formula & space group & system & functional & remark & work function [eV] \\
\hline
Ti₄AlSb & - & (110) thin film, about 10 Å thick (on the ordered crystal's own axes), with Ta for the outermost Ti & HISS & - & 3.57 \\
hexagonal diuranium trinitride & - & (10-11) surface, 8.3 Å film & PBEsol+SOC & - & 3.16 \\
Ca₂Au₃Zn₆ & P-62m & (10-10) surface, 13.2 Å film & r2SCAN & - & 3.76 \\
CrCo₄ & I4/m & (001) surface, 6.9 Å film & r2SCAN & doubtful: the cells may be in different spin or electronic states, so their differences needn't come from the stated change & 4.23 \\
Sc4PtNi2Au & R-3m & (10-10) surface, 5.3 Å film & r2SCAN & - & 3.38 \\
CoNiGe & Pmc2₁ & (100) surface, 9.4 Å film & r2SCAN+rVV10 & - & 4.81 \\
Nb₃WSe₈ & - & neutral Nb vacancy (V(Nb)) (site 1 of 3) in a sheet, 36-atom cell & HSE06 & - & 5.64 \\
PtCuAl₄ & C2/m & (100) surface, 6.7 Å film & PBEsol & - & 4.33 \\
CaNi₂Ga₂ & - & (100) thin film, about 8 Å thick, with Sr for the outermost Ca & HSE06 & - & 3.56 \\
Au₆Cu₅In & P2/m & (001) surface, 6.6 Å film & PBEsol & - & 5.05 \\
RhAuIn₄ & P4/mmm & (101) surface, 11.1 Å film & BLYP & - & 3.54 \\
BaAg₂Ge₂ & - & (100) thin film, about 9 Å thick & optPBE-vdW & - & 3.89 \\
Pt₇AlGe₂ & I4/mmm & (100) surface, 6.0 Å film & PBEsol & - & 5.09 \\
Zr₂AlSi₂ & Immm & (100) surface, 3.9 Å film & r2SCAN+SOC & - & 4.45 \\
NbFeIrAl & F-43m & (110) surface, 4.3 Å film & PBEsol & - & 4.54 \\
RhCoZnAl & F-43m & (110) surface, 8.2 Å film & HSE06 & - & 4.72 \\
Hf₂MnRh & - & (110) thin film, about 9 Å thick & HSE06 & doubtful & 4.10 \\
Ca₄FeO₅ & I4/m & (110) surface, 10.4 Å film & r2SCAN+rVV10 & - & 1.77 \\
BaPt₄Si₄ & I4/m & (100) surface, 8.4 Å film & HSE06 & - & 4.14 \\
AgCu8 & R-3 & (10-11) surface, 7.6 Å film & SG4 & - & 4.28 \\
Pt3AuZn4 & P4/mmm & (110) surface, 6.0 Å film & r2SCAN & - & 4.73 \\
Co₂Ni & I4₁/amd & (101) surface, 10.3 Å film & PBEsol & - & 4.73 \\
ordered ZrS₁.₇₅Se₀.₂₅ & - & P-for-S substitution (P(S)) (site 3 of 3) in a sheet, 1 in 21 & PBEsol & doubtful & 6.31 \\
CoCr₂Te₄ & - & (001) thin film, about 12 Å thick (on the ordered crystal's own axes), with S for the outermost Te & HSE06 & - & 5.04 \\